{"formula": "Ag3SbF12", "sg": "P-1, No. 2", "xc": "DFT (r2SCAN)", "vibrational free energy (50 K) [meV/atom]": 47, "vibrational free energy (100 K) [meV/atom]": 43, "vibrational free energy (200 K) [meV/atom]": 27, "vibrational free energy (298 K) [meV/atom]": 1, "vibrational free energy (600 K) [meV/atom]": -118, "vibrational free energy (1000 K) [meV/atom]": -332}
{"formula": "PtSe2O5", "sg": "C2/c", "xc": "r2SCAN+rVV10", "rms displacement along one axis at 298 K (Pt) [Å]": 0.098, "rms displacement along one axis at 298 K (Se) [Å]": 0.101, "rms displacement along one axis at 298 K (O) [Å]": 0.119}
{"formula": "KGeH", "sg": "P21/m, No. 11", "case": "at 300 K", "xc": "r2SCAN+rVV10", "frequency below which heat is carried (50%) [cm-1]": 46, "frequency below which heat is carried (90%) [cm-1]": 105}
{"formula": "BaAg2TiSe3S", "sg": "P1", "xc": "r2SCAN+rVV10 and r2SCAN", "remark": "signs depend on the cell's orientation", "piezoelectric stress coefficient (e21) [C/m²]": 0.01, "piezoelectric stress coefficient (e22) [C/m²]": 0.05, "piezoelectric stress coefficient (e23) [C/m²]": -0.07, "piezoelectric stress coefficient (e24) [C/m²]": -0.02, "piezoelectric stress coefficient (e25) [C/m²]": 0.03, "piezoelectric stress coefficient (e26) [C/m²]": 0.22}
{"formula": "GeSi", "sg": "P-6m2", "case": "at 600 K", "xc": "DFT (r2SCAN)", "lattice thermal conductivity [W/(m K)]": 38, "isotopically pure lattice thermal conductivity [W/(m K)]": 41, "lattice thermal conductivity in 100 nm grains [W/(m K)]": 14, "lattice thermal diffusivity [mm²/s]": 20, "isochoric heat capacity [MJ/(m³ K)]": 1.87, "heat capacity weighted anharmonic linewidth percent of frequency": 0.89}
{"formula": "Sr3As4", "sg": "Fdd2, No. 43", "case": "conduction electrons", "xc": "r2SCAN+SOC", "remark": "The undoped crystal's own electrons and holes change the coefficient by 10 μV/K or more up to 10¹⁹ per cm³ at 900 K, and the second set's often at heavier doping and lower temperature too. Those values hang on the gap, and on giving electrons and holes the same relaxation time. r2SCAN usually makes a gap too narrow. HSE06 gives these bands a gap of 1.12 eV", "highest power factor over relaxation time (300 K) [×10¹⁰ W/(m K² s)]": 9.0, "highest power factor over relaxation time (600 K) [×10¹⁰ W/(m K² s)]": 25, "highest power factor over relaxation time (900 K) [×10¹⁰ W/(m K² s)]": 37}
{"formula": "Y2HfO5", "sg": "Cmcm, No. 63", "case": "at 600 K", "xc": "DFT (r2SCAN)", "lattice thermal conductivity (a) [W/(m K)]": 5.4, "lattice thermal conductivity (b) [W/(m K)]": 3.7, "lattice thermal conductivity (c) [W/(m K)]": 5.6}
{"formula": "Cu2MnGaSe4", "sg": "I-42m, No. 121", "case": "at 300 K", "xc": "DFT (r2SCAN)", "remark": "metallic, and in good metals electrons carry most of the heat; the lattice part leaves out scattering by electrons, so may be too high", "lattice thermal conductivity [W/(m K)]": 7.6, "isotopically pure lattice thermal conductivity [W/(m K)]": 7.6, "lattice thermal conductivity in 100 nm grains [W/(m K)]": 3.6, "lattice thermal diffusivity [mm²/s]": 4.2, "isochoric heat capacity [MJ/(m³ K)]": 1.78, "heat capacity weighted anharmonic linewidth percent of frequency": 1.5}